Formula  Symmetry  Method  Permittivity at 633 nm (ε1)  Permittivity at 633 nm (ε2)
PtScSi  P-6m2, no. 187  DFT-r2SCAN  3.0  12